Simulation summary

monoclinic Na2Zn(PO4)(OH) (space group P21/c) by DD-r²SCANH with spin-orbit coupling => calculated band gap 8.19 eV
monoclinic LiVO2 (space group C2/m) by spin-polarised G₀W₀@HSE06 => onset of empty d states above E_C in HSE06-based G0W0 0.00 eV
α-CdSO4 by DFT-PBE => calculated E_g (direct) 3.23 eV
trigonal LaMnOsO6 (space group P312) by r²SCAN+U => cell volume per atom 13.0 Å3/atom
orthorhombic AlGe2O5(OH) (space group Pmn21) by DFT-r2SCAN => calculated density 5.23 g cm⁻³, energy above the lowest-energy combination of other phases 1 meV per atom, E_coh 5.16 eV per atom
monoclinic Sn2OF2 (space group C2/m) by HSE06+D3 => calculated band gap 3.23 eV
hexagonal CrNiP2 (space group P63/mmc) by DFT-r2SCAN => calculated density 5.71 g cm⁻³, energy above the lowest-energy combination of other phases 106 meV per atom, E_coh 4.16 eV per atom, total DOS at the Fermi energy 0.44 per eV per atom
orthorhombic Rb2AgO2 (space group Immm) by DFT-r2SCAN => relative mass loss Δm/m_0 for the first O2 release step 2.6 %